## AbA BcB AbA BcB polytype of 4-layer MoSe$_2$, sites lettered from the bottom, anions in capitals, in an applied vertical field D/ε0, positive upward, atoms held fixed, steps are vacuum above minus below, without the applied field's own drop
HSE06 on r2SCAN+rVV10 geometries results
remark: not checked against measurements
electrostatic potential step at D/ε$_0$ = -2 V/nm: -4477.1 mV
electrostatic potential step at D/ε$_0$ = 0 V/nm: -46.6 mV
electrostatic potential step at D/ε$_0$ = 2 V/nm: 4383.7 mV

## cyclo[CH$_2$CH$_2$CHCHCH]* on Si-terminated hexagonal MoSi$_2$(10$\bar{1}$1)
optB88-vdW//rev-vdW-DF2 results
remark: the same calculation in rev-vdW-DF2 missed its lab check
formation energy w.r.t. CH$_4$(g) + H$_2$(g): 4.28 eV

## clean Ru(0001), bis(ethylcyclopentadienyl)ruthenium adsorbed on a full inhibitor layer of trimethylamine (bound by NMe3 → C3H8N* + ½ H2; 3.2 per nm²), 1.57 nm² cell, gas at 10 Pa
transition-state theory on optB88-vdW//r2SCAN+rVV10 results
remark: not checked against measurements; with estimated vibrations
log₁₀ of the equilibrium fractional surface coverage of the undissociated molecule at 250 °C, reactions excluded: -6.1

## niobium disilicide (space group P6$_2$22), single Si self-diffusion hop by the vacancy mechanism, 2.84 Å jump with fractional vector 0.32, -0.37, 0
r2SCAN results
remark: not checked against measurements
activation barrier for the jump: 0.49 eV